Simulation summary

clean (110) surface of tungsten, surface W atom (bonded to 10 W, and to O and C of the adsorbate; level with the adsorbate-free surface's top heavy atom) beside reacted CoCp(CO)2 (split into C6H5CoO (on W) and CO (on W)), adsorbate coverage of 0.88 per nm²; r2SCAN+rVV10 (remark: other products may be lower); shortest W–W bond length 2.69 Å; largest bonded W–W distance 3.32 Å; W–O(ads) bond length 2.12 Å; W–C(ads) bond length 2.25 Å